First-principles data

CO2-III (Cmce) by HSE06+D3 => calculated band gap 8.33 eV
Ni3B2 (Immm, orthorhombic), ε_[001] = -1%, uniaxial by r2SCAN meta-GGA => unit cell dimension a 3.077 Å, cell length b 4.397 Å, lattice constant c 6.186 Å, volumetric mass density 7.846 g/cm3, mean nearest-neighbour (NN) spacing 1.973 Å, d_min(Ni–first shell) 2.023 Å; vs experiment: unstrained Ni3B2 (phase not stated): density = 7.5 g/cm³ (pycnometric)